DFT results

reaction Ru(hfac)2(CO)2* → Ru(CF3C(O)CC(CF3)O)(hfac)(CO)2* + H* on Ru(0001) precovered with 0.6 hfac per nm², 1.59 nm² cell, hfac: hexafluoroacetylacetonate | harmonic transition-state theory on RPBE//rev-vdW-DF2 (remark: an adsorbed state may be short-lived; may be too fast, as any rise to the separated fragments isn't counted; the reactant is unbound in this method, so this means little) | log10 of the rate constant of the forward reaction in s⁻¹ at 200 °C 3.5 | log10 of the rate constant of the forward reaction in s⁻¹ at 300 °C 5.2 | log10 of the rate constant of the forward reaction in s⁻¹ at 400 °C 6.5